Calculations on Sc on Si's site at the C core of the Lomer edge dislocation in SiC in F-43m (Burgers vector 1/2⟨110⟩, line along ⟨110⟩, glide plane (001), core structure: 5/7 ring, one defect per 12.3 Å of line) with HSE06 on r2SCAN geometries (remark: not checked against measurements; the crystal between the cell's cores is strongly sheared) yield a stable q (core site, E_F − E_V = E_g/2) of -1 e, an equilibrium charge state q in the bulk for E_F = E_VBM + E_g/2 of -1 e and a bulk defect level (0/-1) above E_v of 0.57 eV.